Formula & Space group & System & Functional & Remark & Result & lab value \\
\hline
Bi$_{2}$O$_{3}$ (bismuth trioxide) & #186 & - & vdW-DF-cx & - & computed minimum vertical band gap 1.636 eV & Bi2O3 (β, tetragonal, P-421c): band gap = 2.58 eV \\
Cd$_{5}$PbS$_{3}$Se$_{3}$ & #156 & - & DFT-r2SCAN & - & D$_{calc}$ 5.314 g/cm3; ⟨d$_{NN}$⟩ 2.605 Å; lattice parameter a 4.288 Å; cell length c 21.64 Å; average Pb-site bond length (4 nearest neighbors) 2.870 Å & - \\
Cs$_{2}$TeCl$_{4}$Br$_{2}$ & #139 & - & DFT-HSE06 & - & computed minimum vertical band gap 3.389 eV & - \\
Mn5Ir4 & I4/mmm & at 12 GPa & DFT-r2SCAN & not the ground state & computed energy band gap 0.0 eV & - \\
BaOsF6 & R-3 & - & DFT-r2SCAN & - & volume 14 Å^3/atom & - \\
V$_{4}$InC$_{2}$As & #187 & - & PET-OMat-S (machine-learned potential) & - & single-crystal elastic constant C44 123.6 GPa; ν (Hill average) 0.229; polycrystalline longitudinal sound velocity 6.670 km/s; transverse wave speed c$_{T}$ in a polycrystalline solid 3.955 km/s; Debye temperature from elastic constants 558.2 K & - \\
CdS (cadmium(II) sulfide) & #160 & under 1.5 GPa pressure & DFT-HSE06 & - & CBM effective mass 0.17 m0 & CdS (P63mc) at ambient pressure: electron mass = 0.2 m_e (at Γ) \\
Zr$_{3}$SSe$_{3}$Te$_{2}$ & #156 & - & vdW-DF-cx & - & near-Fermi-level density of states (DOS, window half-width ≈ 0.2 eV) 0.254 states/eV per atom & - \\
TaSi3C4 & Amm2 & - & DFT (LDA) & doubtful: it includes the strain energy of another functional's geometry & formation enthalpy 0.1 eV atom⁻¹ & - \\
LuZrSbO$_{6}$ & #149 & - & DFT-r2SCAN & - & bulk modulus 162 GPa & - \\
VCo & #129 & - & AM05 & - & near-Fermi-level density of states (DOS, window half-width ≈ 0.2 eV) 1.206 states/eV per atom; average Fermi velocity 1.732 10⁵ m/s; spin polarization near E$_{F}$ -50.52 %; maximum spin magnetic moment on a single atom 0.960 μB & - \\
ZrNbFe$_{2}$P$_{2}$ & #31 & +3% shear deformation between [001] and [010] & DFT-HSE06 & doubtful: the average over energy may be far from the value at the Fermi level itself, and can even change the other way & near-Fermi-level density of states (DOS, window half-width ≈ 0.4 eV) 0.382 states/eV per atom & - \\